Task: estimate the r2SCAN+rVV10 result for ZrO₂ + 3.12 at.% Sc + 3.12 at.% Nb (cation basis), orthorhombic Pbca, antipolar (zero stress, one Zr₃₀ScNbO₆₄ special quasirandom structure (SQS)).
Answer: effective coordination number of Sc 6.8, mean bond length of Sc 2.170 Å, effective coordination number of Zr 6.8, mean bond length of Zr 2.148 Å, effective coordination number of Nb 6.6 and mean bond length of Nb 2.051 Å

Task: estimate the r2SCAN+rVV10 result for HfO₂ in the tetragonal P42/nmc phase with 12.5% scandium and 12.5% tantalum substitution on the cation sublattice (zero stress, one Hf₂₄Sc₄Ta₄O₆₄ special quasirandom structure (SQS)) (remark: the tetragonal cell is distorted, and is tetragonal only on average).
Answer: effective coordination number of Sc 6.1, mean bond length of Sc 2.137 Å, effective coordination number of Hf 6.6, mean bond length of Hf 2.129 Å, effective coordination number of Ta 5.7 and mean bond length of Ta 1.999 Å